Computed values

- rock-salt SrO (space group Fm-3m): DD-RSH-CAM calculated largest gap near E_F 6.171 eV, calculated E_gap (HOMO-LUMO) 6.171 eV; vs observed: band gap 5.8 eV
- ZrPt5As (space group P4/mmm), neutral Zr vacancy, 28-atom cell: rVV10 density of states within about 0.4 eV of the Fermi energy 0.293 states/eV per atom
- Mg2Cd2PdPtCu6 (space group R3m): PET-OMat-S (machine-learned potential) G_Hill 40.51 GPa, aggregate Young's modulus Y (VRH) 108.0 GPa, ω_max(Γ) of the simulation cell 297.9 cm⁻¹, mixing energy relative to Mg4PdPtCu6 and Cd4PdPtCu6 in the R-3m structure -15.82 meV atom⁻¹, Poisson's ratio (Hill) 0.333, aggregate compressional wave velocity V_P 4.322 km/s
- TiVO4 (space group Pmc21), (010) surface, 8.7 Å film: DFT-PBEsol net magnetization 0.2 μB per atom
- WRh2 (space group Fmmm): PBEsol+DMFT largest paramagnetic-state d-shell local moment at long times 0.000 μB, highest instantaneous on-site magnetic moment of the d electrons 1.269 μB, m*/m_band 1.098
- Zr2Pt2GaBi (space group I-42d): MS0 (remark: doubtful: it includes the strain energy of another functional's geometry) ΔH_f -1.0 eV per atom
- Sr2ZnNAs (space group P21/m), (100) surface, 6.5 Å film: DFT-PBEsol E_vac − E_VBM 2.2 eV
- TaAu5 (space group C2/m), (110) surface, 11.1 Å film: SCAN+rVV10 density of states within about 0.2 eV of the Fermi energy 0.470 states/eV per atom
- MgO2 (space group Pa-3), Ir substituting for Mg, 1 in 8: vdW-DF-cx (remark: doubtful: it includes the strain energy of another functional's geometry) ΔE_sub 5.7 eV
- Sc2GeTe4 (space group I-4m2): DFT-PBEsol ΔH_f -0.8 eV per atom
- La2Sn2O7 pyrochlore, Fe-on-Sn substitution, 1 in 8: GW (G0W0@r²SCAN) calculated largest gap near E_F 1.997 eV, calculated E_gap (HOMO-LUMO) 1.997 eV; vs observed: undoped La2Sn2O7 (pyrochlore, Fd-3m): band gap 4.5 eV
- RhZn2Al6 (space group P-62m), (10-10) surface, 6.1 Å film: DFT-r2SCAN surface formation energy 1.0 J m-2
- CaHgI2 (space group R-3m), (11-20) surface, 15.4 Å film: DFT-r2SCAN conduction band minimum below the vacuum level 2.3 eV
- BaPdSb2 (space group P21/m), neutral Pd vacancy, 32-atom cell, from the pure elements: PET-MAD-S 1.6 (machine-learned potential) energy of formation 1.3 eV
- CaAu2AgZn2 (space group P-3m1), (11-20) surface, 8.9 Å film: HSE12s WF 3.9 eV
- Hf3Zn2 (space group P4/mmm), (110) surface, 9.1 Å film: DFT-HSE06 (remark: doubtful: it includes the strain energy of another functional's geometry) surface formation energy 1.9 J m-2